First-principles data

- Ba2CuGa3Sn4 (space group P-4m2): r²SCAN number of electrons in occupied 4p states per Ga atom 2.3, occupied Ga 4p band center relative to the Fermi level -3.71 eV, number of electrons in occupied 5s states per Sn atom 1.4, occupied Sn 5s band center relative to the Fermi level -7.40 eV, number of electrons in occupied 5p states per Sn atom 2.9, occupied Sn 5p band center relative to the Fermi level -2.96 eV
- monoclinic Ba2 S6 U1 Y1 (space group No. 14): r2SCAN+rVV10 number of electrons in occupied 3p states per S atom 4.8, sulfur 3p band centre (filled states only, valence band top at zero) -1.88 eV
- Sc4CoRh2Ga (space group R-3m): r²SCAN number of electrons in occupied 3d states per Sc atom 1.8, occupied Sc 3d band center relative to the Fermi level -2.18 eV, number of electrons in occupied 3d states per Co atom 7.8, occupied Co 3d band center relative to the Fermi level -2.07 eV, number of electrons in occupied 4d states per Rh atom 8.4, occupied Rh 4d band center relative to the Fermi level -2.80 eV
- orthorhombic Ni4 Zr1 (space group No. 74): r²SCAN number of electrons in occupied 4d states per Zr atom 3.2, occupied Zr 4d band center relative to the Fermi level -2.98 eV, number of electrons in occupied 3d states per Ni atom 8.9, occupied Ni 3d band center relative to the Fermi level -1.98 eV
- Sc6SnAs3P2 (space group C2/m): r²SCAN number of electrons in occupied 3d states per Sc atom 1.8, occupied Sc 3d band center relative to the Fermi level -2.26 eV, number of electrons in occupied 5s states per Sn atom 1.5, occupied Sn 5s band center relative to the Fermi level -7.24 eV, number of electrons in occupied 5p states per Sn atom 3.1, occupied Sn 5p band center relative to the Fermi level -1.63 eV
- monoclinic tantalum oxynitride (space group No. 12): r²SCAN number of electrons in occupied 5d states per Ta atom 2.4, tantalum 5d band centre (filled states only, valence band top at zero) -3.83 eV, number of electrons in occupied 2p states per O atom 4.9, oxygen 2p band centre (filled states only, valence band top at zero) -3.37 eV, number of electrons in occupied 2p states per N atom 4.2, nitrogen 2p band centre (filled states only, valence band top at zero) -2.32 eV
- CoFeCm2O6 (space group P21/c): r2SCAN+U number of electrons in occupied 3d states per Co atom 7.1, cobalt 3d band centre (filled states only, valence band top at zero) -2.86 eV, number of electrons in occupied 3d states per Fe atom 5.7, iron 3d band centre (filled states only, valence band top at zero) -6.01 eV, Cm 6d orbital occupancy per atom 1.2, mean energy of filled Cm 6d states referenced to the top of the valence band -3.59 eV
- rhombohedral Ca3 S8 Sn1 Sr3 (space group No. 166): r2SCAN+rVV10 number of electrons in occupied 5s states per Sn atom 1.2, tin 5s band centre (filled states only, valence band top at zero) -7.05 eV, number of electrons in occupied 5p states per Sn atom 2.0, number of electrons in occupied 3p states per S atom 5.3, sulfur 3p band centre (filled states only, valence band top at zero) -1.26 eV